DFT results

crystal  space group  system  theory  remark  result
GaSc₂Zn  P4/mmm, #123  In_Ga, substitution level 1/8  SOGGA  -  average DOS within approximately ±0.4 eV of the Fermi level 0.659 states/eV per atom
AgAl₄Ni₃  Im-3m, #229  -  HSE03  -  average DOS within approximately ±0.4 eV of the Fermi level 0.304 states/eV per atom; formation energy referenced to the Pm-3m phases of NiAl and AgAl 61.24 meV/atom
BaPd2Al  R-3m  Ga substituting for Al, 1 in 8  DFT-LDA  -  average DOS within approximately ±0.4 eV of the Fermi level 0.454 states/eV per atom
AlCaPt₂Sc  I-4m2, #119  -  DFT (PBEsol)  -  average DOS within approximately ±0.4 eV of the Fermi level 0.559 states/eV per atom
tetragonal manganese mononitride  -  Sb_Mn, substitution level 1/16  r2SCAN-L  -  average DOS within approximately ±0.4 eV of the Fermi level 0.370 states/eV per atom; spin polarization ratio near the Fermi energy 3.26 %; net spin magnetic moment per cell 3.382 μ_B; maximum site-projected spin moment 3.607 μ_B
BaIn₉Rh₂  P6/mmm, #191  -  DFT-LDA  -  average DOS within approximately ±0.4 eV of the Fermi level 0.321 states/eV per atom
Si₆Ta₅V₅  Amm2, #38  -  r2SCAN meta-GGA  -  average DOS within approximately ±0.4 eV of the Fermi level 0.635 states/eV per atom
C₃N₄Ti₄V₃  R3m, #160  Mn_V (site 3 of 3), 11.1% Mn doping  r2SCAN meta-GGA  doubtful: the cells may be in different spin or electronic states, so their differences needn't come from the stated change  average DOS within approximately ±0.4 eV of the Fermi level 0.391 states/eV per atom; spin polarization ratio near the Fermi energy 10.62 %; net spin magnetic moment per cell 5.717 μ_B
CoIn₅Sc  P4/mmm, #123  -  vdW-DF3-opt2  -  average DOS within approximately ±0.4 eV of the Fermi level 0.440 states/eV per atom
Zr3NbO  R-3m  F substituting for O, 1 in 7  r2SCAN meta-GGA  -  average DOS within approximately ±0.4 eV of the Fermi level 0.788 states/eV per atom
Ba₅BiGe₂  I4/mcm, #140  neutral Va_Ba (14-fold site), calculated in a cell of 32 atoms  DFT (PBEsol)  -  average DOS within approximately ±0.4 eV of the Fermi level 0.589 states/eV per atom
KMo6S8  R-3  neutral O interstitial, 30-atom cell  r2SCAN+D3(BJ)  -  average DOS within approximately ±0.4 eV of the Fermi level 0.473 states/eV per atom
Ag₂InY₅  I4/mcm, #140  -  HSE06 hybrid DFT  -  average DOS within approximately ±0.4 eV of the Fermi level 0.933 states/eV per atom
Pd₇Ta  C2/m, #12  -  r2SCAN meta-GGA  -  average DOS within approximately ±0.4 eV of the Fermi level 0.531 states/eV per atom
Au₂B₆Ni₁₀Sr  P1, #1  dopants on mutually distant sites  r2SCAN meta-GGA  -  average DOS within approximately ±0.4 eV of the Fermi level 0.439 states/eV per atom; pairwise interaction energy ΔE_int (positive = repulsive) 0.027 eV
Co₅Ti₃  Pbam, #55  neutral Va_Ti (10-fold site), calculated in a cell of 32 atoms  r2SCAN meta-GGA  doubtful  average DOS within approximately ±0.4 eV of the Fermi level 0.677 states/eV per atom; spin polarization ratio near the Fermi energy -7.19 %; maximum site-projected spin moment 2.150 μ_B